crystal; symmetry; case; theory; remark; result; measured
AlGaLaO6Y; R3; -; SevenNet-0+D3(BJ) (machine-learned potential); -; "elastic stiffness constant C44 44.53 GPa; Hill-averaged Poisson ratio 0.321; speed of sound (longitudinal, polycrystalline) 6.339 km/s; aggregate shear-wave velocity VS 3.256 km/s; Debye temperature from elastic wave velocities 486.7 K"; -
Fe4Ni7Pt5; P-4m2; -; MACE-MPA-0 (machine-learned potential); -; bulk modulus K 214 GPa; -
MoO9W2; Cmmm; -; rSCAN; doubtful; orientationally averaged effective hole mass (harmonic average) 1.850 m_0; -
CoNiGeSi; Pmm2; -; optB86b-vdW; doubtful: it relaxed to a cell whose proportions differ from the given one's by over 8%; "near-Fermi-level density of states (DOS, window half-width ≈ 0.2 eV) 0.563 states/eV per atom; ⟨vF⟩ 3.105 10⁵ m/s"; -
CuLu3S3Te2; P-62m; -; DFT (PBEsol); -; atomic volume 34.9 Å^3/atom; -
CrMoO6; P4mm; -; DFT (PBE); -; atomic volume 14.8 Å^3/atom; -
GeSiTaTi; Pmmm; under biaxial strain of +2% in the (001) plane, other dimensions fixed; TPSS; -; near-Fermi-level density of states (DOS, window half-width ≈ 0.2 eV) 0.485 states/eV per atom; -
delafossite CuGaO2; -; -; DFT (PBEsol); -; ΔHf -1.41 eV per atom; -
GeNb3C3Sn; P3m1; -; PET-OMat-S (machine-learned potential); doubtful: it includes the strain energy of another functional's geometry; ΔHf 0.23 eV per atom; -
B1 AgBr; -; -; DFT (PBEsol); -; orientationally averaged effective hole mass (harmonic average) 0.494 m_0; hole mass 1.1 m_e
Cu5Ni4Sn3; P3m1; -; PET-OMat-S (machine-learned potential); without LO-TO splitting; ω_max(Γ) 211 cm⁻¹; -
Cl6SiZn; R-3; -; DFT (PBE); -; bulk modulus K 31 GPa; -